Computed values

## HfSiC2 [P3m1], In_Si (site 3 of 3), 1 out of 9
MS2 results
largest atomic spin magnetic moment: 0.102 μ_B

## InGaCuO4 [R3m]
PBEsol results
largest atomic spin magnetic moment: 0.619 μ_B

## BP, O_P in a sheet, 1 out of 16
PBEsol results
largest atomic spin magnetic moment: 0.051 μ_B

## CrTaO4 [I41md]
HSE03 results
largest atomic spin magnetic moment: 2.882 μ_B